Simulation summary

| compound | space group | theory | result |
|---|---|---|---|
| InAlPBi | P-4m2 | DFT-r2SCAN | elastic constant C44 33.58 GPa; Poisson's ratio (Hill average) 0.288; longitudinal speed of sound in a polycrystal 4.047 km/s; transverse speed of sound in a polycrystal 2.208 km/s; elastic Debye temperature 240.0 K |
| cubic Ni2As | Fm-3m | AM05 | elastic constant C44 60.68 GPa; Poisson's ratio (Hill average) 0.433 |
| tetragonal CaMgZn2Ga | I-4m2 | PET-MAD-S 1.6 (machine-learned potential) | elastic constant C44 33.72 GPa; Poisson's ratio (Hill average) 0.318; longitudinal speed of sound in a polycrystal 4.386 km/s; transverse speed of sound in a polycrystal 2.265 km/s; elastic Debye temperature 277.8 K |
| trigonal Ba2MgF6 | P-3m1 | SevenNet-0+D3(BJ) (machine-learned potential) | elastic constant C44 34.91 GPa; Poisson's ratio (Hill average) 0.302; longitudinal speed of sound in a polycrystal 4.686 km/s; transverse speed of sound in a polycrystal 2.497 km/s; elastic Debye temperature 339.3 K |
| tetragonal Sc2Au2CdCu | I4/mmm | PET-MAD-S 1.6 (machine-learned potential) | elastic constant C44 38.56 GPa; Poisson's ratio (Hill average) 0.341; longitudinal speed of sound in a polycrystal 3.845 km/s; transverse speed of sound in a polycrystal 1.890 km/s; elastic Debye temperature 240.2 K |
| trigonal HfTiGaC | P-3m1 | PET-OMAD-S (machine-learned potential) | elastic constant C44 97.42 GPa; Poisson's ratio (Hill average) 0.215; longitudinal speed of sound in a polycrystal 5.457 km/s; transverse speed of sound in a polycrystal 3.288 km/s; elastic Debye temperature 442.2 K |
| CsCd4As3 | P4/mmm | PET-OMAD-S (machine-learned potential) | elastic constant C44 11.43 GPa; Poisson's ratio (Hill average) 0.279; longitudinal speed of sound in a polycrystal 2.802 km/s; transverse speed of sound in a polycrystal 1.552 km/s; elastic Debye temperature 172.0 K |
| YHfCu4 | P4/mmm | PET-OMAD-S (machine-learned potential) | elastic constant C44 52.38 GPa; Poisson's ratio (Hill average) 0.334 |
| MgAgZn | I4mm | PET-OMAD-S (machine-learned potential) | elastic constant C44 56.05 GPa; Poisson's ratio (Hill average) 0.367 |
| tetragonal W2CoRu5 | I4/mmm | PET-OMat-S (machine-learned potential) | elastic constant C44 206.5 GPa; highest zone-centre vibration of the computed cell 253.6 cm⁻¹; Poisson's ratio (Hill average) 0.278; longitudinal speed of sound in a polycrystal 5.951 km/s; transverse speed of sound in a polycrystal 3.300 km/s; elastic Debye temperature 454.5 K |
| tetragonal Cu3P2 | P-4m2 | MACE-MPA-0 (machine-learned potential) | elastic constant C44 11.32 GPa; Poisson's ratio (Hill average) 0.426; longitudinal speed of sound in a polycrystal 4.715 km/s; transverse speed of sound in a polycrystal 1.691 km/s; elastic Debye temperature 235.5 K |
| YNiSb | P63/mmc | DFT-HSE06 | elastic constant C44 48.59 GPa; Poisson's ratio (Hill average) 0.304; longitudinal speed of sound in a polycrystal 4.654 km/s; transverse speed of sound in a polycrystal 2.469 km/s; elastic Debye temperature 298.6 K |